Calculated properties

Task: estimate the rev-vdW-DF2 result for CCHCC(C)O on the (211) surface of iridium.
Answer: d(C_ads–Ir_surf), shortest 1.96 angstrom, longest C-C bond length in the adsorbate 1.51 angstrom, internal C-H bond length of the adsorbate 1.10 angstrom and internal C-O bond length of the adsorbate 1.22 angstrom